rVV10 gives Hf4 S5 Te3 (P3m1) (remark: without LO-TO splitting) a highest optical phonon frequency at Γ of 304 cm⁻¹.